Crystal & Space group & Functional & Result \\
\hline
ferroelectric RDP (RbH$_{2}$PO$_{4}$) & - & r²SCAN & orientation-averaged dn/dp 14.32 10⁻³ per GPa; largest stress-optical coefficient 21.25 per TPa; maximum acousto-optic figure of merit M$_{2}$ for longitudinal waves 8.00 10⁻¹⁵ s³/kg; max. Brillouin FOM (n⁷p²/ρv) 152.7 10⁻⁹ m² s/kg \\
RbMo2SbO8 & No. 54 & r2SCAN+rVV10 & orientation-averaged dn/dp 52.92 10⁻³ per GPa; largest stress-optical coefficient 70.88 per TPa; maximum acousto-optic figure of merit M$_{2}$ for longitudinal waves 291.9 10⁻¹⁵ s³/kg; max. Brillouin FOM (n⁷p²/ρv) 3436.6 10⁻⁹ m² s/kg \\
triclinic KP$_{8}$ & P1, no. 1 & r2SCAN+rVV10 & orientation-averaged dn/dp 139.05 10⁻³ per GPa; largest stress-optical coefficient 166.62 per TPa; maximum acousto-optic figure of merit M$_{2}$ for longitudinal waves 506.4 10⁻¹⁵ s³/kg; max. Brillouin FOM (n⁷p²/ρv) 8758.4 10⁻⁹ m² s/kg \\
tetragonal SrHBr & P4/nmm, no. 129 & r2SCAN+rVV10 & orientation-averaged dn/dp 13.31 10⁻³ per GPa; largest stress-optical coefficient 3.05 per TPa; maximum acousto-optic figure of merit M$_{2}$ for longitudinal waves 9.90 10⁻¹⁵ s³/kg; max. Brillouin FOM (n⁷p²/ρv) 156.3 10⁻⁹ m² s/kg \\
Ca2Pb(TeO3)3 & P21/c & r2SCAN+rVV10 & orientation-averaged dn/dp 34.23 10⁻³ per GPa; largest stress-optical coefficient 18.09 per TPa; maximum acousto-optic figure of merit M$_{2}$ for longitudinal waves 70.4 10⁻¹⁵ s³/kg; max. Brillouin FOM (n⁷p²/ρv) 833.5 10⁻⁹ m² s/kg \\
orthorhombic Rb$_{2}$S$_{3}$ & Cmc2$_{1}$, no. 36 & r2SCAN+rVV10 & orientation-averaged dn/dp 50.15 10⁻³ per GPa; largest stress-optical coefficient 28.7 per TPa; maximum acousto-optic figure of merit M$_{2}$ for longitudinal waves 71.49 10⁻¹⁵ s³/kg; max. Brillouin FOM (n⁷p²/ρv) 1284 10⁻⁹ m² s/kg \\
monoclinic LiAuI$_{2}$ & C2/c, no. 15 & r2SCAN+rVV10 & orientation-averaged dn/dp 119.19 10⁻³ per GPa; maximum acousto-optic figure of merit M$_{2}$ for longitudinal waves 540.8 10⁻¹⁵ s³/kg; max. Brillouin FOM (n⁷p²/ρv) 2689.6 10⁻⁹ m² s/kg \\
PbFCl-type BaHBr & - & r²SCAN & orientation-averaged dn/dp 17.86 10⁻³ per GPa; largest stress-optical coefficient 7.35 per TPa; maximum acousto-optic figure of merit M$_{2}$ for longitudinal waves 14.9 10⁻¹⁵ s³/kg \\